Task: estimate the DFT (PBEsol) result for In3Mg (space group Pm-3m).
Answer: electronic DOS in a window of about ±0.2 eV centered on the Fermi energy 0.390 states/eV per atom, mean Fermi velocity ⟨vF⟩ 12.78 10⁵ m/s, arithmetic mean of the Voigt and Reuss shear moduli 9.38 GPa, Young's modulus (Voigt–Reuss–Hill average) 26.33 GPa, C11 54.84 GPa and C12 40.96 GPa

Task: estimate the DFT (PBE) result for C2Ge3Si3 (space group Cm) (remark: doubtful: it includes the strain energy of another functional's geometry).
Answer: formation energy 0.36 eV atom⁻¹